Calculated properties

Measurements on Dy (P63/mmc) find an ordered moment of 9.5 μB (hexagonal, for Dy, neutron diffraction). At the r2SCANh level, hcp Dy (remark: 4f moments left out) shows a Dy spin moment of 0.39 Bohr magnetons.